DFT results

At the RPBE-D3//r2SCAN+rVV10 level, NH2/α-cristobalite SiO2(101), surface groups: 2.4 OSiMe3 nm⁻² + 2.4 OH nm⁻² (non-dissociative adsorption, θ = 0.61 nm⁻²) (remark: not checked against measurements; one of several forms of this termination; at best metastable, as a reacted form is lower in r2SCAN+rVV10) shows an adsorption energy (negative if bound) of -0.52 eV.

According to rev-vdW-DF2//r2SCAN+rVV10, MoO2Cl2 adsorbed on Si(100)-(2×1), with one Cl on each dimer atom (coverage 0.85 per nm², intact) (remark: not checked against measurements; at best metastable, as a reacted form is lower in r2SCAN+rVV10) has an adsorption energy (negative if bound) of -0.26 eV.